According to DD-PBE0, the nitrogen-on-oxygen substitutional defect in amorphous indium-gallium-zinc oxide (In:Ga:Zn molar ratio of 3:1:1) (where the host O had one 1.83 Å bond to Ga and two bonds to In of 2.07 and 2.20 Å) (remark: a learned potential made the glass; not checked against measurements, and a related check on crystals missed; one site in one model) has an E$_{CBM}$ - E(1+/1-) of 0.74 eV and an E(1+/1-) - E$_{VBM}$ of 2.23 eV.

At the transition-state theory on ωB97M-V//r2SCAN+rVV10 level, HfCl4 adsorbed on a full inhibitor layer of pivalic acid (bound by tBuCOOH + OH* → C5H9O2* + H2O; 2.8 per nm²) on amorphous SiO$_2$ with 4.1 OH per 100 Å² of surface (1.45 nm² surface unit cell, gas-phase pressure of 10 Pa) (remark: not checked against measurements; one patch of a glass that a learned potential made; the slab has a lower form; with estimated vibrations) shows a log10 θ$_{eq}$ of the intact molecule at 250 °C, neglecting reactions of -1.0.

According to r2SCAN+rVV10, the reaction HCl(g) → HCl(surface, split or whole) on ($\bar{1}$11) surface of monoclinic HfO$_2$, bare at first, then loaded with 0.8 HCl per nm² (cell area 1.31 nm²) (remark: not checked against measurements) has an average reaction energy from zero to this coverage of -2.22 eV.

At the r2SCAN level, an In atom (with a share of the trapped electrons; neighbours O at 2.14, 2.21, 2.22 and 2.56 Å; nearest metal Ga at 2.65 Å; 1.84 Å from the defect) at an O vacancy (charge 0; the missing O was bonded to 2 In and 1 Ga; nearest metals Ga at 1.8 Å, In at 1.8 Å, In at 2.7 Å, Ga at 2.9 Å and Zn at 3.3 Å) in low-density non-crystalline InGaZnO$_4$ (mass density 5.53 g/cm³) (remark: not checked against measurements; a learned potential made the glass; with the core hole its sign may differ) shows an initial-state indium 1s core-electron binding energy minus its mean value in the film without defects of 0.01 eV and an initial-state indium 1s core-electron binding energy minus that of the same atom without the defect of 0.31 eV.

At the rev-vdW-DF2 level, CHC(O)O on the (211) surface of rhodium shows a net adsorbate charge (Bader partitioning of the electron density) of -0.80 e, an adsorption-induced work function shift Δφ for a surface area of 1.07 nm² per adsorbate of 0.20 eV and a maximum harmonic vibrational wavenumber of the adsorbate of 2941 cm^-1.

At the ωB97M-V//ωB97X-D3(BJ) level, the gas-phase dissociative electron attachment e⁻ + WPhCl5 → WPhCl4 + Cl⁻ (remark: not checked against measurements; far from the other functionals) shows an E$_{th}$ (thermochemical, 0 K) of -1.98 eV.

At the rev-vdW-DF2 level, the C$_6$H$_6$* → c-[CCHCHCHCHCH]* + H* step on the Ru(10$\bar{1}$1) slab shows a carbon-hydrogen distance in the activated complex (bond being broken) of 1.63 Å, a ν$_{imag}$ of the transition state (magnitude, slab frozen) of 882 cm^-1, a net charge on the adsorbate at the saddle point (Bader partitioning) of -0.64 e and a ZPE correction to E$_a$,fwd of -0.15 eV.

At the HSE06 level, wurtzite Al$_{0.75}$Sc$_{0.25}$N:Hf with 18.8% cation-site substitution and 6.25% of cation sites vacant for charge compensation (zero stress, one Al$_{24}$Sc$_{12}$Hf$_9$N$_{48}$ special quasirandom structure (SQS)) (remark: the same calculation in r2SCAN+rVV10 missed its lab check) shows an electromechanical coupling coefficient k_t² of 30.9 %.

According to HSE06-D3(BJ)//r2SCAN+rVV10, the etch step SF4(g) → F (on 1 Mg) + SF3 (on 2 Mg and 1 O) (SF4 breaking its S-F bond) on clean MgO(100) surface (in-plane cell area of 1.41 nm²) (remark: not checked against measurements) has a reaction energy from separated reactants to product of -0.94 eV.

According to r2SCAN+rVV10, HfO$_2$:Gd,Si (P21/c monoclinic), Gd on 6.25% and Si on 3.12% of cation sites, compensating vacancies on 1.56% of O sites (zero stress, one Hf$_{29}$Gd$_2$SiO$_{63}$ special quasirandom structure (SQS)) has a Born effective charge Z* of Gd (average) of 3.94 e, a Born effective charge Z* of Hf (average) of 5.10 e, a Born effective charge Z* of Si (average) of 3.97 e and a Born effective charge Z* of O (average) of -2.54 e.

According to HSE06, O_i in a-In-Zn-O (In:Zn = 1:3) (at a site where it rests at charge 0 as a peroxide ion, with O bonded to Zn at 1.94 Å, In at 2.17 Å, and O bonded to Zn at 1.98 Å, In at 2.24 Å, In at 2.63 Å) (remark: a learned potential made the glass; not checked against measurements, and a related check on crystals missed; a single hole may be bound too weakly; one site in one model) has an E$_{CBM}$ - E(0/1-) of 0.18 eV and an E(0/1-) - E$_{VBM}$ of 1.95 eV.

According to ωB97X-D3(BJ), gaseous TiCl3(StBu)⁻ (doublet, anion of: (tert-butanethiolato)trichlorotitanium) has a Hirshfeld charge on Ti of 0.25 e, an algebraically smallest Hirshfeld charge of an individual chlorine atom of -0.32 e, a Hirshfeld charge of the most positive chlorine atom of -0.30 e, a Hirshfeld charge on the tert-butanethiolato ligand of -0.32 e, a Hirshfeld spin population ρ$_{spin}$(Ti) of 0.89 and a minimum stockholder (Hirshfeld) spin population at an individual Cl atom of 0.01.

At the rev-vdW-DF2 level, decomposition of surface-bound PF$_3$ to PF$_2$* and F* on Ru/Si-terminated CsCl-type RuSi (110) shows a phosphorus-fluorine distance in the activated complex (bond being broken) of 2.21 Å, a ν$_{imag}$ of the transition state (magnitude, slab frozen) of 133 cm^-1, a net charge on the adsorbate at the saddle point (Bader partitioning) of -0.54 e and a ZPE correction to E$_a$,fwd of -0.05 eV.

At the ωB97M-V//ωB97X-D3(BJ) level, the gas-phase dissociative ionization e⁻ + Ru(allyl)I(CO)3 → RuI(CO)3 + allyl⁺ + 2 e⁻ (remark: not checked against measurements) shows an E$_{th}$ (thermochemical, 0 K) of 10.52 eV.

At the transition-state theory on optB88-vdW//r2SCAN+rVV10 level, the reaction C6H6N* + H2O → aniline + OH* at a full inhibitor layer of aniline (bound by aniline + OH* → C6H6N* + H2O; 4.2 per nm²) on Cu2O(100) with 5.6 bridging OH per nm² (a model of copper's native oxide) (1.43 nm² cell, gas at 10 Pa) (remark: r2SCAN+rVV10 missed its lab check on layers' densities and losses; a higher saddle may lie on the way; an unconfirmed saddle; the top comes before the co-reactant splits; with estimated vibrations) shows a log10(net TOF / s⁻¹) at 150 °C, without competing reactions of -8.4, a log10(net TOF / s⁻¹) at 250 °C, without competing reactions of -6.2, a log10(net TOF / s⁻¹) at 350 °C, without competing reactions of -4.9 and a log10(net TOF / s⁻¹) at 450 °C, without competing reactions of -4.0.

At the HSE06 level, interstitial Cl in amorphous Ga-Zn oxide (Ga:Zn = 2:1) (at a site where it rests at charge -1 as a chloride ion, with Cl bonded to Ga at 2.26 Å, Zn at 2.55 Å, Fermi level at the conduction band minimum, against ½Cl2) (remark: a learned potential made the glass; not checked against measurements; one site in one model; includes a lasting rearrangement of the glass) shows an E$_f$ (q = -1) of -0.33 eV.

According to LAK, the niobium osmium boride Nb$_2$OsB$_2$ (P4/mnc, No. 128) (structure optimized with r2SCAN) has a ballistic conductance per unit area across the (001) plane of 0.418 ×10¹⁵ S/m², a ballistic conductance per unit area across the (100) plane of 0.394 ×10¹⁵ S/m², a ballistic conductance per unit area across the (110) plane of 0.391 ×10¹⁵ S/m², a ballistic conductance per unit area across the (101) plane of 0.418 ×10¹⁵ S/m² and a ballistic conductance per unit area across the (111) plane of 0.411 ×10¹⁵ S/m².

According to harmonic transition-state theory on rev-vdW-DF2, MoOBr$_3$* → MoBr$_3$* + O* on the Si-terminated tetragonal MoSi$_2$(112) surface (remark: this method missed its lab check on barriers; the saddle has no imaginary mode on a rigid slab; the saddle is mainly another motion than the bond's breaking; further bonds break past the saddle) has a log10(k$_f$/s⁻¹) at 200 °C of 10.8, a log10(k$_f$/s⁻¹) at 300 °C of 11.1, a log10(k$_f$/s⁻¹) at 400 °C of 11.3 and a log10 of the site-normalized backward rate constant in s⁻¹ at unit coverages, 300 °C of 4.2.

According to rev-vdW-DF2, subsurface interstitial H under the ferromagnetic Ni(111) surface (2.1 H atoms/nm², lowest-energy site within 2.15 Å below the surface) has a largest shift in a host atom's position of 0.07 Å and an elastic energy of the host crystal of 0.08 eV.

At the r2SCAN ΔSCF on r2SCAN+rVV10 geometries level, a C atom (in C9H24HfN3; bonded to 3 H and N; one of 3 alike) of the adsorbed product of the step Si-H* + Hf(NEtMe)4 → Si-Hf(NEtMe)3* + HNEtMe on Si(111):H with a single H on every topmost Si atom (adsorption density 0.87 nm⁻²) (remark: not checked against measurements; the product may have lower forms) shows a C 1s core-level shift relative to C bonded to 3 H and one N in gas-phase Hf(NEtMe)4 of -0.09 eV, an initial-state C 1s binding energy shift with respect to C bound to 3 H and N in gaseous TEMAH of 1.15 eV and a final-state contribution to the C 1s core-level shift relative to C bonded to 3 H and N in gas-phase Hf(NEtMe)4 of -1.24 eV.

At the PBE0-D3(BJ)/SMD//B3LYP-D4 level, the aqueous cleavage of the Sn-O bond of Sn(CH3)(OH)2-OSn(OH)2CH3 (a cluster model of a tin-oxo resist) by two HF (1 M pre-complexed etchant, +3 explicit H2O, new metal-ligand bond forms first) (remark: this method missed its lab check; no saddle was found, so a constrained structure stands in for it; includes the metal's uptake of water; the metal may hold too few waters; forms with a further bridge, which can be much lower, were left out) shows a free energy of the Sn–F bond-forming transition state TS3 relative to the isolated reactants at 25 °C of -16.7 kJ/mol.

According to PBE0-D3(BJ) on r2SCAN+rVV10 geometries, one Ar atom in amorphous Nb$_2$O$_5$ network (min.-energy site, 1 cell, d(center–nearest atom) = 2.89 Å in pristine glass, min. contact d(Ar···O) = 2.95 Å) (remark: not checked against measurements; a learned potential made the glass) has an E$_{sol}$ (vs. free gas, < 0 if bound) of -0.11 eV.

At the RPBE on rescaled r2SCAN geometries level, an unsupported (111) film with a thickness of 0.62 nm, made of Cu (Fm$\bar{3}$m, No. 225) (3 atomic layers thick, top surface covered by an ordered oxygen overlayer at 9 atoms nm⁻²) (remark: functionals differ widely on its moments) shows a DOS(E$_F$) normalised by the number of atoms in the conductor of 0.669 states/(eV atom).

At the transition-state theory on optB88-vdW//r2SCAN+rVV10 level, MoCl5 adsorbed on a full inhibitor layer of butylphosphonic acid (bound by BuPO3H2 → PC4H10O3* + ½ H2; 5.4 per nm²) on bare W(110) (1.48 nm² cell) (remark: not checked against measurements; each molecule is taken to wait as the bound ion; the adsorbed precursor is ionized, so this holds only at about one per cell; with estimated vibrations) shows an Arrhenius activation energy for molecular desorption (400 °C) of 1.82 eV, a log10 of the first-order rate constant for molecular desorption in s⁻¹ at 250 °C of -0.7, a log10 of the first-order rate constant for molecular desorption in s⁻¹ at 400 °C of 3.2 and a log10 of the first-order rate constant for molecular desorption in s⁻¹ at 550 °C of 5.7.

At the RPBE//r2SCAN+rVV10 level, the etch step (*N)3Si(NH2) + HF(g) + NH3(g) → (*N)3SiF + NH3(g) + NH3(g) (HF replacing NH2, with NH3 as the proton's relay) on amorphous Si3N4 with 4.3 NH2 and 4.3 NH per nm² (at the Si that starts bonded to N at 1.72, N at 1.75, N at 1.77 and N at 1.77 Å, whose 1.72 Å bond breaks, 1.16 nm² cell) (remark: r2SCAN+rVV10 missed its lab check on barriers; its edge-sharing tetrahedra may be unusually reactive; one patch of a glass that a learned potential made; one site of one small amorphous model; the surface is metastable, as it has a lower form) shows an E$_{TS}$ (relative to separated reactants) of 0.67 eV and an activation energy of the reverse reaction starting from the adsorbed products of 1.92 eV.

At the r2SCAN on r2SCAN+rVV10 geometries level, intact adsorbed N2 on bare (110)-oriented molybdenum surface (adsorption density 0.89 nm⁻²) shows a post-adsorption work function φ of 4.66 eV.

At the ωB97M-V//ωB97X-D3(BJ) level, the gas-phase dissociation SiHMe3⁺ → SiMe3 + H⁺ (remark: not checked against measurements) shows a dissociation energy at 0 K of 7.88 eV.

At the harmonic transition-state theory on optB88-vdW//rev-vdW-DF2 level, the decomposition of Ni(CH$_2$CHCH$_2$)* to Ni(CH$_2$CHCH)* + H* over Al/Ni-terminated NiAl(110) in the presence of coadsorbed Al(CH$_3$) (6.4 nm⁻²) (A = 0.94 nm²) (remark: the same calculation in rev-vdW-DF2 missed its lab check on clean surfaces' barriers; the layer rearranges into a higher form than its reference, and a lower one may exist) shows a log10(k$_f$/s⁻¹) at 200 °C of 1.0, a log10(k$_f$/s⁻¹) at 300 °C of 3.1 and a log10(k$_f$/s⁻¹) at 400 °C of 4.5.

At the r2SCAN ΔSCF level, a substitutional Zr impurity at the Si site in 4H-SiC (P6$_3$mc, No. 186) (4H polytype, charge 0, on the Si site with 4 C at 1.88 to 1.89 Å, atom: C with 3 Si at 1.84 to 1.85 Å and 1 Zr at 2.11 Å, 2.1 Å from the defect) (remark: such values missed their lab check) shows a C 1s core-level shift relative to the same site in the perfect crystal of -0.66 eV, a C 1s binding energy minus its site-averaged value in the defect-free lattice of -0.69 eV, an initial-state C 1s binding-energy shift with respect to the corresponding site in the pristine crystal of -0.55 eV and a final-state contribution to the C 1s core-level shift relative to the same site in the perfect crystal of -0.11 eV.

According to r2SCAN, Si_Al in an amorphous-Al$_2$O$_3$ stack between W(110) electrodes carrying 6.2×10¹⁴ additional O per cm² (interface #1, 3.1 Å from the electrode's outermost atomic layer, in amorphous Al$_2$O$_3$, CN = 4 (O), 8.8×10¹³/cm²) (remark: one site in one model) has a shortest interatomic distance from the Si atom to a bonded neighbor, O of 1.6 Å.

At the r2SCAN level, a Zn atom (bonded to 4 O; to 5 O without the defect; 3.42 Å from the defect) at interstitial H (charge -1; as a hydroxyl; nearest metals Zn at 2.3 Å, In at 2.6 Å, In at 2.8 Å, Zn at 2.9 Å and In at 2.9 Å) in a-InGaZnO (In:Ga:Zn = 5:1:6) (remark: not checked against measurements; a learned potential made the glass; it may ionize in a larger cell; metals trap two of the electrons, and in HSE06 such forms are almost never as stable as charge +1; without the cell's charged background, about 0.2 eV higher per unit of positive charge; with the core hole its sign may differ) shows an initial-state zinc 1s core-electron binding energy minus its mean value in the film without defects of 0.40 eV and an initial-state zinc 1s core-electron binding energy minus that of the same atom without the defect of 0.30 eV.

According to dielectric-dependent range-separated hybrid r2SCAN, an adatom of Cu on free-standing monolayer h-BN (remark: the conduction band edge is a weakly bound state; such values missed their lab check) has an E$_{CBM}$ - E(1+/0) of 5.11 eV and an E$_{CBM}$ - E(0/1-) of 1.67 eV.